DFT results

Crystal & Space group & System & Method & Remark & Result \\
\hline
fourth transition state in the aqueous cleavage of the B-N bond of B(NH2)2-NHB(NH2)2 (a cluster model of boron nitride) by HF2⁻ & - & 3 further explicit waters, etchant at 1 mol/L, associative path; at this point: B-N breaks & ωB97M-V/SMD//B3LYP-D4 & - & B-N Wiberg bond order (bond to the leaving group) 0.22; intrinsic atomic orbital charge on the central B 0.88 e; intrinsic atomic orbital charge on the leaving N -0.80 e \\
the reaction Al(CH3)3* + Ti(CH3)Cl3* → Al(CH3)3Cl* + Ti(CH3)Cl2* on Al-terminated Al3Ti(110) & - & - & harmonic transition-state theory on RPBE//rev-vdW-DF2 & the program warned about an electronic state; only an estimate, as no saddle converged; further bonds break past the saddle & log10 of the forward rate constant in s⁻¹ (200 °C, per site at unit coverages) -0.8; log10 of the forward rate constant in s⁻¹ (300 °C, per site at unit coverages) 1.8; log10 of the forward rate constant in s⁻¹ (400 °C, per site at unit coverages) 3.6; log10 of the backward rate constant in s⁻¹ (300 °C, per site at unit coverages) 2.6 \\
monoclinic P21/c HfO2 co-doped with Sc (12.5%) and W (6.25%) on the cation sublattice & - & stress-free, Hf26Sc4W2O64 SQS supercell, one configuration & HSE06 on r²SCAN+rVV10 geometries & not checked against measurements & energy relative to the polar Pca21 phase -74.6 meV per formula unit \\
single Pd atom on freestanding 1H-phase MoSe2 monolayer with both Se atoms removed from each of two neighbouring columns & - & - & r²SCAN+rVV10 & not checked against measurements; leaving the opening costs more & barrier to pass through the sheet from its deepest site 0.29 eV \\
rutile tin dioxide & P4_2/mnm, #136 & N incorporated on the O sublattice (N_O), charge -1, C2v symmetry, local vibrational mode: the only one, mainly a stretch of Sn-N & r2SCAN meta-GGA & - & share of the mode's kinetic energy (on the defect's N) 0.85; share of the mode's kinetic energy (on a nearby O) 0.07; angle of the motion from the c axis (for the defect's N) 90 degrees \\
interfacial Mg in the Ru(0001)/bcc-Ta(110) coincidence-lattice supercell & - & areal solute density 1/0.76 nm⁻², commensurate 6:5 surface cells, θ = 19.5°, ε(Ta) = 0.2%, -1.8% & GGA-PBEsol & not checked against measurements; an idealized interface, with no sites tried inside the Ta & segregation energy from a substitutional site in bulk Ru (negative if bound) (most stable site) -0.35 eV \\
SiH3(NiPr2) adsorbed on bare rutile TiO2(110) & - & coverage 0.87 per nm², intact & r²SCAN+rVV10 & not checked against measurements; depends on the slab's thickness; at best metastable, as a reacted form is lower in r2SCAN+rVV10 & adsorption energy (negative if bound) -1.02 eV \\
aluminum arsenide & - & Ti incorporated on the Al sublattice (Ti_Al), N↑ − N↓ equivalent to 0 μB at q = +1 and 1 μB at q = 0 & HISS & such values missed their lab check & vertical emission energy if radiative (electron capture at charge +1) 1.69 eV; vertical photoionization energy (electron release from charge 0) 2.12 eV; vertical emission energy if radiative (hole capture at charge 0) 0.26 eV; vertical photoionization energy (hole release from charge +1) 0.69 eV \\
interstitial hydrogen near the interface between amorphous Al2O3 and the underlying amorphous Si3N4 & - & distance to interface 2 = 1.1 Å, in a-Si3N4, CN(O) = 1 at q = +1, CN(Al) = 1 and CN(Si) = 1 at q = -1 & r2SCAN meta-GGA & one site in one model; its depth differs with its charge; the same calculation in HSE06 missed its lab check & effective correlation energy U (charge 0) -0.96 eV \\
O vacancy near the HfO2/SiO2/Si0.5Ge0.5(001) interface (Si0.5Ge0.5 strained to Si) & - & 0.7 Å into the amorphous SiO2 from interface 1, the upper (001) face of Si0.5Ge0.5 against SiO2, total charge 0, reaction: Si-Si + H2O → Si-OH + H-Si & r2SCAN meta-GGA & one path at one site in one model; only H's modes are counted; not checked against measurements & zero-point correction to the forward barrier (with hydrogen) -0.139 eV; zero-point correction to the forward barrier (with deuterium) -0.098 eV; zero-point correction to the reverse barrier (with hydrogen) -0.071 eV; zero-point correction to the reverse barrier (with deuterium) -0.050 eV; zero-point correction to the reaction energy (with hydrogen) -0.069 eV; zero-point correction to the reaction energy (with deuterium) -0.048 eV \\
an extra F atom in amorphous Cu50Ta50 & - & in one cell, at the most stable site, with nearby atoms Ta 2.14, Ta 2.17, Ta 2.24, Ta 2.53 Å away & r2SCAN meta-GGA & a learned potential made the glass & vibrational frequency of F in the fixed host (lowest of three modes) 236 cm⁻¹; vibrational frequency of F in the fixed host (middle of three modes) 309 cm⁻¹; vibrational frequency of F in the fixed host (highest of three modes) 337 cm⁻¹ \\
reaction Ru(cymene)(chd)* → Ru(cyclo[C(CH(CH2)(CH3))CHCHC(CH3)CHCH])(chd)* + H* on Ru(10-15) precovered with 5.9 CO per nm² & - & 1.69 nm² cell, chd: 1,3-cyclohexadiene, cymene: p-cymene & rev-vdW-DF2 & this method missed its lab check on clean surfaces' barriers; an adsorbate's ring lies on the surface, and has nearly left its metal & activation barrier from the adsorbed reactant 0.75 eV \\
the reaction Al(CH3CH(CH2)CH3)(EtCp)* → Al(CH3CH(CH2)CH3)* + (EtCp)* on Al-terminated Ni2Al3(10-11) & - & - & r²SCAN+rVV10//rev-vdW-DF2 & this method puts whole depositions too far uphill; an adsorbate's ring lies on the surface, and has nearly left its metal & reaction energy (each species adsorbed separately) -0.96 eV \\
the gas-phase protolysis Ga(C2H5)(NH2)2 + NH3 → Ga(NH2)3 + C2H6 & - & - & r²SCAN-D4//ωB97X-D3(BJ) & - & reaction enthalpy at 298 K -45.4 kJ/mol \\
hexagonal titanium & P6_3/mmc, #194 & unsupported 3.94-nm-thick nanosheet with (0001) faces, made, number of atomic layers N = 17 & RPBE on rescaled r²SCAN geometries & not checked against measurements & excess energy over the bulk crystal (0 K) 0.100 eV/atom; excess energy per nominal surface area (0 K) 1.79 J/m² \\
Si(100)-(2×1) passivated with one Br per dimer atom, in which 5.1 Br/nm² have been swapped for F & - & reaction Br(surface) + 1/2 F2(g) → F(surface) + 1/2 Br2(g), cell area 1.18 nm² & rev-vdW-DF2//r²SCAN+rVV10 & r2SCAN+rVV10 missed its lab check on metals & mean reaction energy (from zero up to this coverage) -2.36 eV \\
4H-silicon carbide & - & complex of Al incorporated on the Si sublattice and Cl incorporated on the C sublattice (Al_Si–Cl_C), 4H polytype, charge 0, on the Si site with 4 C at 1.89 to 1.90 Å and the C site with 4 Si at 1.88 to 1.90 Å, atom: Si with 3 C at 1.85 Å and 3 Si at 2.48 to 2.50 Å, 2.6 Å from the defect & HSE06 ΔSCF on r²SCAN geometries & such values missed their lab check; the frozen core may make Si's shifts 10 to 20% too large & core-level Si 2p binding-energy shift (relative to the same site in the perfect crystal) -1.23 eV; core-level Si 2p binding-energy shift (relative to the mean over Si's sites in the perfect crystal) -1.25 eV \\
amorphous indium gallium oxide with an atomic In:Ga ratio of 1:2 & - & O atom (neighbours Ga at 1.80 Å (which has 3 O), Ga at 1.89 Å (4 O); 1.94 Å from the defect) at an O vacancy with one H 3.7 Å away (charge 0; as H on metal; the missing O was bonded to 3 Ga; the metals nearest to the vacant site are Ga at 1.8 Å, Ga at 1.9 Å, In at 2.7 Å, Ga at 2.9 Å and Ga at 3.8 Å) & LAK on r²SCAN geometries & a learned potential made the glass; this form is never the stable one in HSE06 & net s spin on the atom (in its PAW sphere) 0.011 electrons; net p spin on the atom (in its PAW sphere) 0.056 electrons \\
hydroxylated wurtzite ZnO(10-10) slab with surface densities of 3.0 terminal OH, 3.0 bridging OH and 3.0 H2O per nm² & - & S atom (in C2H5S; bonded to C, and to Zn of the surface; accepting 2 H bonds from O) of reacted EtSH (split into C2H5S (on Zn) and H2O (with OH from the slab, with no bond to the surface)), coverage 0.75 × 10¹⁴ cm⁻² & HSE06 ΔSCF on r²SCAN+rVV10 geometries & not checked against measurements; other products may be lower & core-level S 2p3/2 binding-energy shift (relative to S bonded to H and C in gaseous EtSH) -2.96 eV \\
reactant complex of the gas-phase oxidative addition Rh(Me-amd)(CO) + PH3 → RhH(Me-amd)(PH2)(CO) (Me-amd = N,N'-dimethylacetamidinate) & - & singlet; Me-amd: N,N'-dimethylacetamidinate & PBE0-D3(BJ)//ωB97X-D3(BJ) & not checked against measurements & enthalpy at 298 K relative to the separated reactants -186.3 kJ/mol \\
amorphous oxide with a metal composition of In:Ga:Zn = 1:3:2 & - & O atom (bonded to 2 Ga and 1 Zn; 3.93 Å from the defect) at an O vacancy holding one H (charge -1; as H on metal; the missing O was bonded to 2 Ga and 1 Zn; nearest metals Ga at 1.6 Å, Zn at 1.7 Å, Ga at 1.9 Å, Ga at 2.9 Å and Zn at 3.4 Å) & LAK on r²SCAN geometries & such values missed their lab check; a learned potential made the glass; it may ionize in a larger cell; metals trap two of the electrons, and in HSE06 such forms are almost never as stable as charge +1; the sign means little, as η is near 1 & quadrupole coupling C_Q of ¹⁷O -4.34 MHz \\
O vacancy with one H inside, in amorphous InWO (cation ratio In:W = 5:1) & - & H sitting 1.83 Å from the W it is bonded to, first O neighbour of H at 2.33 Å, defect in the -1 charge state & r2SCAN meta-GGA & a learned potential made the glass; this method's wavenumbers just missed their lab check & highest harmonic wavenumber of H 1550 cm-1; Bader charge of H -0.49 e \\
AlN(10-10), with one NH2 on each top Al and one H on each top N & - & C atom (in C5H7O2, which has no bond to the surface; bonded to O and 2 C; one of 2 alike) of reacted acetylacetone (enol) (split into C5H7O2 (with no bond to the surface) and H (on N)), coverage 1.08 per nm² & PBEsol ΔSCF on r²SCAN+rVV10 geometries & not checked against measurements; other products may be lower & core-level C 1s binding-energy shift (relative to C bonded to O and 2 C in gaseous Hacac, C-O 1.25 Å, C-C 1.43 to 1.50 Å) -2.16 eV \\
ordered Hf0.5Zr0.5O2 & Pc, #7 & complex of Sc incorporated on the Hf sublattice and Ti incorporated on the Hf sublattice (Sc_Hf–Ti_Hf), polar orthorhombic phase, Hf and Zr in alternate (001) planes, charge 0, spin 1/2, about C1 symmetry, nucleus: O with 1 Ti at 1.86 Å, 1 Zr at 2.26 Å and 1 Hf at 2.41 Å, 2.4 Å from the atom with the most spin & r²SCAN on HSE06 geometries & a lower, rearranged state exists; in a test radical the isotropic part was over 25% off the all-electron value & isotropic ¹⁷O hyperfine coupling a -34.0 MHz; axial ¹⁷O hyperfine coupling b (A∥ = a + 2b) -30.7 MHz \\